First-principles data

We ran HSE06 hybrid DFT on Cu$_2$CdGeS$_3$Se (010) (Cm) (7.8 Å film) and found that its EA is 4.05 eV.